Computed values

formula  symmetry  system  theory  remark  result
the gas-phase dissociative ionization e⁻ + AlMe(dmae) → Al(dmae) + CH3⁺ + 2 e⁻  -  dmae: 2-dimethylaminoethoxo  CCSD(T)//ωB97X-D3(BJ)  not checked against measurements  E_th (thermochemical, 0 K) 11.62 eV
amorphous 1:2:1 indium-gallium-zinc oxide  -  Ga atom (bonded to 4 O; 3.53 Å from the defect) at interstitial H (charge +1; as a hydroxyl; nearest metals Ga at 2.5 Å, In at 2.7 Å, In at 3.0 Å, Zn at 3.0 Å and Ga at 3.1 Å)  HSE06 on r2SCAN geometries  such values missed their lab check; a learned potential made the glass  nuclear quadrupole coupling constant C_Q of ⁷¹Ga 8.7 MHz
bare, unpassivated (001) surface of the C54 polymorph of TiSi2  -  surface Ti atom (bonded to 7 Si, and to O of the adsorbate; 0.1 Å below the adsorbate-free surface's top heavy atom) beside reacted W(CO)6 (split into C6O5W (on Si and Ti) and O (on Si and Ti)), coverage 0.64 × 10¹⁴ cm⁻²  r2SCAN+rVV10  the thin slab distorts; the surface is metastable, as it has a lower form; other products may be lower  distance from Ti to its nearest bonded Si neighbour 2.52 Å; longest Ti–Si bond length 2.81 Å; Ti–O bond length to the adsorbate 2.14 Å
solid Fe(C5Me5)(C11H11) (C11H11 has SMILES Cc1ccc(C)[c-]2cccc12)  -  molecular solid, space group: P21/c, formula units per primitive cell: 4  r2SCAN-D4//rev-vdW-DF2  the same calculation in rev-vdW-DF2 missed its lab check on differences between like compounds  static-lattice sublimation energy 109.2 kJ/mol; ΔH_sub(298 K) estimated as ΔE_static − 2RT 104.2 kJ/mol; D4 contribution to ΔE_sub (static) 75.3 kJ/mol
gas-phase reaction ScCl3(py) → ScCl3 + pyridine  -  py: pyridine  a collision-limit estimate on ωB97M(2)//PBE0-D3(BJ)  not checked against measurements  log10 of an upper bound on the high-pressure rate constant in s⁻¹ at 200 °C -1.1; log10 of an upper bound on the high-pressure rate constant in s⁻¹ at 300 °C 2.2; log10 of an upper bound on the high-pressure rate constant in s⁻¹ at 400 °C 4.6
reaction Rh(Me-amd)(CO)2* → Rh(Me-amd)(CO)* + CO* on Rh(111) precovered with 5.1 C2H5 per nm²  -  1.57 nm² cell, Me-amd: N,N'-dimethylacetamidinate  optB88-vdW//rev-vdW-DF2  the same calculation in rev-vdW-DF2 missed its lab check on clean surfaces' barriers; a ligand is bound by another atom than usual  E_TS − E_IS, with the adsorbed reactant as initial state 0.10 eV
amorphous indium zinc oxide with an atomic In:Zn ratio of 5:1  -  Zn atom (bonded to 4 O; 3.11 Å from the defect) at an O vacancy holding one H (charge +1; as H on metal; the missing O was bonded to 3 In; nearest metals In at 2.0 Å, In at 2.0 Å, In at 2.2 Å, Zn at 3.3 Å and In at 3.6 Å)  LAK on r2SCAN geometries  such values missed their lab check; a learned potential made the glass  ⁶⁷Zn NMR quadrupolar coupling parameter C_Q 13.5 MHz
Pbcn ZrO2 (111) slab in vacuum (3 cation layers)  -  Miller indices referred to a 5.0 × 5.6 × 5.2 Å cell, clean surface  one-shot HSE06 on r2SCAN+rVV10 orbitals and geometries  not checked against measurements; the Pbcn crystal isn't quite a minimum; it may have no barrier to the lower form; only metastable  E_surf (mean of both faces) 1.37 J m-2; E_rel (reference: bulk monoclinic P21/c) 794.0 meV per cation
IrAl  Pm-3m  Ta migration by the vacancy mechanism, on Al's site, paired with a vacancy of Al  r2SCAN  -  q_Bader(Ta) at the transition state 1.67 e; μ(Ta) at the transition state 0 μ_B; transition-state relaxation volume 8.2 Å³; shortest Ta–Ir separation in the transition-state geometry 2.32 Å; shortest Ta–Al separation in the transition-state geometry 3.00 Å
P at the Ir(111)/TaN(0001) coincidence interface with N-terminated WC-type TaN  -  solute coverage 1 atom per 1.02 nm², 16:13 coincidence cell, 13.9° rotation, TaN strained 2.7% and 2.7%  r2SCAN  this method missed its lab check; an idealized interface, with no sites tried inside the TaN; the fracture surfaces are metastable  Rice-Wang change in work of separation per solute atom, solute on the Ir fracture surface (negative if embrittling) -0.94 eV; ΔW_sep per unit area, solute staying with the Ir slab on separation -0.15 J m-2
a single Bi adatom at a close-packed step of Cu(100)  -  -  RPBE  the same calculation in r2SCAN+rVV10 missed its lab check on metal adatoms  adatom adsorption energy at the lower step edge, referenced to the isolated atom (negative if bound) -2.983 eV
hydroxylated α-Al2O3(0001) surface with 15.3 bridging OH groups per nm²  -  band of the Hf-O stretch of O bonded to C and Hf (mixed with the motion of the slab's own bonds; skeletal bend at Al bonded to six O; 2 modes per cell) at the reacting site after the step O-H* + Hf(OMe)4 → O-Hf(OMe)3* + MeOH, supercell cross-section 1.4 nm²  r2SCAN+rVV10  the product may have lower forms; less sure, as it couples to atoms that were held  band composition (share of the assigned motion) 42 %
amorphous 2:3:1 indium-gallium-zinc oxide  -  O atom (bonded to 1 In and 2 Ga; 3.02 Å from the defect) at an O vacancy holding two H (charge +2; as one H on metal and a hydroxyl; the missing O was bonded to 2 In and 2 Ga; nearest metals Ga at 1.9 Å, Ga at 2.4 Å, In at 2.5 Å, In at 3.0 Å and In at 3.4 Å)  HSE06 on r2SCAN geometries  such values missed their lab check; a learned potential made the glass  NQCC C_Q for ¹⁷O 4.17 MHz
gaseous Y(SH)3  -  name: tris(sulfanyl)yttrium  binary-encounter-Bethe (BEB) theory on G0W0 levels//ωB97X-D3(BJ)  not checked against measurements  total ionisation cross section σ_ion for 70 eV electrons 17.7 Å²; total ionisation cross section σ_ion for 100 eV electrons 16.5 Å²; total ionisation cross section σ_ion for 200 eV electrons 12.2 Å²; total ionisation cross section σ_ion for 500 eV electrons 6.83 Å²; total ionisation cross section σ_ion for 1000 eV electrons 4.06 Å²
aqueous acid attack by H3O⁺ on cluster-modeled SiCN (SiF3-N(CH3)SiH3) with hydrolytic Si-N bond rupture  -  microsolvated by 3 extra waters, 1 mol/L etchant, associative route  ωB97M-V/C-PCM//B3LYP-D4  this method missed its lab check; ωB97M-V's Si-N barriers are far below those from measured etch rates  ΔG‡(25 °C, largest rise from reactants or any earlier minimum) 74.0 kJ/mol; decadic logarithm of the Eyring–Polanyi rate per bond in s⁻¹ at 25 °C with etchant at 1 mol dm⁻³ -0.2
boron nitride (BN)  F-43m  bromine at the nitrogen position  HSE06  the host's gap may be too narrow  (2+/+) double donor level above the valence band 4.55 eV; (2+/+) double donor level below the conduction band 1.24 eV; (+/0) donor level above the valence band 5.00 eV; (+/0) donor level below the conduction band 0.79 eV
monoclinic gallium oxide  -  hydrogen interstitial complexed with zinc at the gallium position, charge +1, spin 1/2, on the Ga site with 4 O at a mean 1.84 Å, about C1 symmetry, nucleus: Ga with 4 O at 1.81 to 1.86 Å, 3.3 Å from the atom with the most spin  HSE06  the isotropic part lacks core polarization  principal value of A(⁶⁹Ga) closest to zero -25.9 MHz; intermediate-magnitude principal value of the ⁶⁹Ga hyperfine tensor -27.0 MHz; largest-magnitude principal value of the ⁶⁹Ga hyperfine tensor -27.7 MHz
Hf2Si2O5N2 with an amorphous structure  -  reaction Hf-O + HBr → Hf-Br + H-O of one molecule with one Hf-O bond, at one 2.02 Å bond picked for a low transition state, with the attacked Hf bonded to 3 O and 2 N, and the leaving O to 1 Si and 1 Hf at an angle of 104° to the bond, at the transition state  r2SCAN+rVV10  a learned potential made the glass; the attacked bond doesn't fully break  Bader charge on the attacked Hf atom 2.53 e; QTAIM charge of the leaving O atom -1.50 e; Bader charge on the Br atom of the molecule -0.23 e; Bader charge q(H) of the transferred atom 0.27 e
dissociation of adsorbed SiHCl3 into adsorbed SiHCl2 and Cl on the I-covered, Si-terminated TaSi2(10-12) surface (6.5 I nm⁻²)  -  cell cross-section 1.53 nm^2  optB88-vdW//rev-vdW-DF2  the same calculation in rev-vdW-DF2 missed its lab check on clean surfaces' barriers; the surface itself rearranges; the layer rearranges into a higher form than its reference, and a lower one may exist; the search may have missed a lower arrangement of the layer; it binds differently on the clean surface  ΔE_a,app (covered − clean), with gas-phase reference states 2.46 eV
gas-phase proton-transfer reaction Al(CH3)2Cl + CH3CH2OH → Al(CH3CH2O)(CH3)Cl + CH4  -  -  transition-state theory with Eckart tunneling on r2SCAN-D4//ωB97X-D3(BJ)  the same calculation in ωB97M-V missed its lab check on rates; overstated, as the saddle lies below the reactants  log10 k_HPL at 100 °C (k in cm³/molecule/s) -9.8; log10 k_HPL at 200 °C (k in cm³/molecule/s) -10.8; log10 k_HPL at 300 °C (k in cm³/molecule/s) -11.5; log10 k_HPL at 400 °C (k in cm³/molecule/s) -11.9
β-Si3N4(0001) with 6.0 NH2/nm² and 6.0 NH/nm²  -  gain peak (mostly the scissor of NH2 bonded to Hf and Si) in the infrared difference spectrum (after less before, reacting groups only, field normal to the surface, 20 cm-1 line width) of the step N-HfCl3* + N2H4 → N-HfCl2(NHNH2)* + HCl (earlier: HfCl4 binds at N-H and loses Cl as HCl), supercell cross-section 1.5 nm²  r2SCAN+rVV10  not checked against measurements; the product may have lower forms  IR intensity gain per cell, expressed as a single line of equal peak height 22 km/mol
amorphous 4:2:3 indium-gallium-zinc oxide  -  O atom (neighbours Ga at 1.92 Å (which has 4 O), Zn at 1.94 Å (4 O), Ga at 1.98 Å (5 O), In at 2.63 Å (5 O); 3.35 Å from the defect) at an O vacancy (charge 0; the missing O was bonded to 2 In and 1 Ga; nearest metals Ga at 1.4 Å, In at 1.8 Å, In at 2.3 Å, Zn at 2.7 Å and Zn at 3.4 Å), spectrum broadened by 1 eV, photon energies calibrated using the experimental ZnO peak  r2SCAN with half a core hole  not checked against measurements; a learned potential made the glass  absolute height of the 1st of 2 peaks in the oxygen K-edge absorption spectrum 1.17 Mb; absolute height of the 2nd of 2 peaks in the oxygen K-edge absorption spectrum 1.01 Mb
CH2OH on Cl-precovered Ir(111) (7.8 Cl/nm²)  -  cell cross-section 1.03 nm^2  rev-vdW-DF2  this method missed its lab check on clean surfaces; the layer rearranges into a higher form than its reference, and a lower one may exist; the search may have missed a lower arrangement of the layer  formation energy relative to CH4(g), H2O(g) and H2(g) 1.24 eV; shift in adsorption energy vs. the clean surface (positive if weaker) 0.50 eV
polar orthorhombic Hf0.5Zr0.5O2 (space group Pca2_1) with 6.25% of the cations replaced by La and 3.12% by W  -  fully relaxed, one Zr15Hf14La2WO64 SQS, uniform shift-across (SA) switching path through Pbcm, O passing through the cation planes  r2SCAN  not checked against measurements  polarization switching barrier 151.9 meV per formula unit; energy of the switched state referenced to the as-built state, dopants staying on the same sites 4.6 meV per formula unit; ferroelectric polarization P_s along c, half of the total reversal 2P_s 69.5 μC/cm2
the gas-phase dissociative electron attachment e⁻ + Cu(acac)(py) → Cu(py) + acac⁻  -  acac: acetylacetonato, py: pyridine  PBE0-D3(BJ)//ωB97X-D3(BJ)  not checked against measurements  E_th (thermochemical, 0 K) 1.32 eV
unmodified cobalt (0001)  -  ordered monolayer of the alkyne C8H6 (R-C≡CH → RCC* + ½ H2, R = phenyl), areal density 3.81 nm⁻², 2-molecule supercell  r2SCAN+rVV10 on rev-vdW-DF2 geometries  this kind of calculation missed its lab check; such changes were mostly too negative  work function difference (coated minus uncoated) -1.21 eV
clean GaAs(110) surface  -  C atom (bonded to H, O and 2 C) of intact adsorbed AlMe2(OiPr), coverage 0.74 × 10¹⁴ cm⁻²  r2SCAN ΔSCF on r2SCAN+rVV10 geometries  its lab check passed, but had no case like this  binding energy E_b of the carbon 1s level with respect to the vacuum level of the surface without adsorbates (calibrated to one measured line) 291.25 eV
wurtzite AlN  P63mc  Ga on Al's site next to S on N's site, charge 0, spin 1/2, about Cs symmetry, nucleus: N with 3 Al at 1.86 to 1.88 Å and 1 Ga at 1.97 Å, 1.97 Å from the atom with the most spin  HSE06  -  smallest-magnitude principal value of the ¹⁴N hyperfine tensor 36.3 MHz; intermediate-magnitude principal value of the ¹⁴N hyperfine tensor 36.6 MHz; A(¹⁴N) principal value (largest in magnitude) 44.6 MHz; core polarisation term of the ¹⁴N isotropic HFCC -1.96 MHz
cobalt aluminide (CoAl)  Pm-3m  [001] shear on (110) at fixed hydrostatic p = 8 GPa, other σ_ij relaxed, σ and ε taken with respect to the unsheared state at p  r2SCAN  run without spin, though a magnetic state lies lower at the highest stress  bond distance r_Co–Al (bond with the largest elongation, shear strain 0%) 2.412 Å; bond distance r_Co–Al (bond with the largest elongation, shear strain 1.4%) 2.429 Å; bond distance r_Co–Al (bond with the largest elongation, shear strain 3.5%) 2.455 Å; bond distance r_Co–Al (bond with the largest elongation, shear strain 7%) 2.503 Å; bond distance r_Co–Al (bond with the largest elongation, shear strain 10.5%) 2.555 Å; bond distance r_Co–Al (bond with the largest elongation, shear strain 14%) 2.611 Å
amorphous 3:1:1 indium-gallium-zinc oxide  -  O atom (neighbours Zn at 2.07 Å (which has 4 O), In at 2.10 Å (5 O), In at 2.27 Å (4 O), In at 2.29 Å (6 O); 1.7 Å from the defect) at an O vacancy (charge +2; the missing O was bonded to 2 In and 2 Zn; nearest metals In at 2.0 Å, In at 2.2 Å, Zn at 2.6 Å, Zn at 2.9 Å and Zn at 3.1 Å)  r2SCAN with a full core hole  such values missed their lab check; a learned potential made the glass; includes a lasting rearrangement of the glass  oxygen K-edge absorption threshold shift ΔE relative to the same atom in the absence of the defect -0.42 eV; shift of the intensity-weighted mean energy of the O K-edge absorption vs. the same atom with the defect absent -0.14 eV
4H-silicon carbide  P6_3mc  arsenic interstitial, 4H, q = 0, 1 unpaired electron, averaged over crystal directions  HSE06 (partly with r2SCAN force constants) + T-matrix and Boltzmann transport  the same calculation in r2SCAN missed its lab check; leaves out scattering by the defect's spin or reorientation; from a small supercell, whose images affect the defect strongly  phononic thermal conductivity at 300 K with 1 × 10¹⁷ defects per cubic centimeter 466 W/m·K; phonon heat conductivity for 1 × 10¹⁸ defects per cubic centimetre at 300 K 431 W/m·K; lattice heat conductivity for 1 × 10¹⁹ defects per cubic centimeter at 300 K 305 W/m·K; lattice heat conductivity for 1 × 10²⁰ defects per cubic centimetre at 300 K 145 W/m·K
trimethylsilylated α-cristobalite SiO2(101) (2.4 OSiMe3/nm², 2.4 OH/nm²)  -  N atom (in a molecule with no bond to the surface; bonded to C and Mo; one of 2 alike) of intact adsorbed Mo(NtBu)2(NMe2)2, coverage 0.61 × 10¹⁴ cm⁻²  HSE06 ΔSCF on r2SCAN+rVV10 geometries  not checked against measurements; one of several forms of this termination  core-level N 1s binding-energy shift (relative to N bonded to C and Mo in gaseous Mo(NtBu)2(NMe2)2) -0.79 eV